DFT results

Q: What does RPBE-D3//r2SCAN+rVV10 give for Mo(CO)6 on an isolated monolayer of WS2 (coverage 0.72 per nm², intact) (remark: not checked against measurements)?
A: The adsorption energy, defined as E(adsorbate/surface) − E(surface) − E(free adsorbate) is -0.43 eV.

Task: estimate the r2SCAN+rVV10//rev-vdW-DF2 result for HI adsorbed on Mo(110) precovered with 1.1 PhMe per nm² (1.75 nm² cell) (remark: the same calculation in rev-vdW-DF2 missed its lab check on clean surfaces).
Answer: energy of adsorption (negative = exothermic) -0.92 eV

Q: What does ωB97M-V//r2SCAN+rVV10 give for Ta(NMe2)5 adsorbed on amorphous HfO2 with 6.7 F per nm² (coverage 0.84 per nm², intact) (remark: not checked against measurements; one small patch, and a learned potential made the glass; the surface is metastable, as it has a lower form; a bond of the surface opens)?
A: The adsorption energy, defined as E(adsorbate/surface) − E(surface) − E(free adsorbate) is -1.96 eV.

Q: What does r2SCAN+rVV10//rev-vdW-DF2 give for adsorbed CH3OH on Ru(0001) with preadsorbed CH2CHCH2 at 2.9 per nm² (1.02 nm² cell) (remark: the same calculation in rev-vdW-DF2 missed its lab check on clean surfaces)?
A: The energy of adsorption (negative = exothermic) is -0.64 eV.

Q: What does ωB97M-V//r2SCAN+rVV10 give for W(CO)6 adsorbed on α-cristobalite SiO2(101) with 4.9 Si-CH3 per nm² (coverage 0.61 per nm², intact) (remark: not checked against measurements)?
A: The adsorption energy, defined as E(adsorbate/surface) − E(surface) − E(free adsorbate) is -0.44 eV.

Q: What does HSE06-D3//r2SCAN+rVV10 give for acetylacetone (enol) adsorbed on fluorinated bixbyite In2O3(111), with 10.1 F per nm² (coverage 0.56 per nm², intact) (remark: not checked against measurements; one of several forms of this termination)?
A: The adsorption energy, defined as E(adsorbate/surface) − E(surface) − E(free adsorbate) is -1.31 eV.

Q: What does RPBE//rev-vdW-DF2 give for Al(C2H5)3 adsorbed on Al/Rh-terminated RhAl(110) precovered with 3.0 PF3 per nm² (1.01 nm² cell) (remark: the same calculation in rev-vdW-DF2 missed its lab check on clean surfaces; a bond is so stretched that an adsorbate may be little more than its pieces; the layer rearranges into a higher form than its reference, and a lower one may exist; an adsorbed state may be short-lived; it may split as it lands)?
A: The energy of adsorption (negative = exothermic) is 1.34 eV and the change in adsorbate binding energy from the clean surface (positive = weakened, negative = strengthened) is 1.50 eV.

Q: What does r2SCAN+rVV10//rev-vdW-DF2 give for CH2CCHCCH adsorbed on Al/Ir-terminated IrAl(110) precovered with 11.7 Al per nm² (1.02 nm² cell) (remark: the same calculation in rev-vdW-DF2 missed its lab check on clean surfaces; the surface itself rearranges; an adsorbed state may be short-lived)?
A: The energy of adsorption (negative = exothermic) is -4.12 eV and the change in adsorbate binding energy from the clean surface (positive = weakened, negative = strengthened) is -0.03 eV.

Task: estimate the optB88-vdW//rev-vdW-DF2 result for TaCl5 adsorbed on Si-terminated TaSi2(10-12) precovered with 7.9 Cl per nm² (1.53 nm² cell) (remark: the same calculation in rev-vdW-DF2 missed its lab check on clean surfaces; the surface itself rearranges; the layer rearranges into a lower form than its reference; may include a further rebuilding of the surface).
Answer: energy of adsorption (negative = exothermic) -0.59 eV

Task: estimate the r2SCAN+rVV10//rev-vdW-DF2 result for TiF4 adsorbed on the Al-terminated (110) face of Al3Ti after preadsorption of 7.1 CH3 species per nm² (1.4 nm² cell) (remark: the same calculation in rev-vdW-DF2 missed its lab check on clean surfaces; the surface itself rearranges; the layer rearranges into a lower form than its reference; an adsorbed state may be short-lived; the layer has a lower arrangement that the search missed; the search may have missed a lower arrangement of the layer; the layer is metastable).
Answer: energy of adsorption (negative = exothermic) -1.79 eV and change in adsorbate binding energy from the clean surface (positive = weakened, negative = strengthened) 0.89 eV

Task: estimate the rev-vdW-DF2//r2SCAN+rVV10 result for SiF4 adsorbed on fluorinated anatase TiO2(101), with 5.2 terminal F and 5.2 bridging F per nm² (coverage 0.86 per nm², intact) (remark: not checked against measurements).
Answer: adsorption energy, defined as E(adsorbate/surface) − E(surface) − E(free adsorbate) -0.18 eV

Task: estimate the RPBE-D3//r2SCAN+rVV10 result for EtSH adsorbed on AlN(10-10), with one OH on each top Al and one H on each top N (coverage 1.08 per nm², intact) (remark: not checked against measurements; the surface is metastable, as it has a lower form).
Answer: adsorption energy, defined as E(adsorbate/surface) − E(surface) − E(free adsorbate) -0.43 eV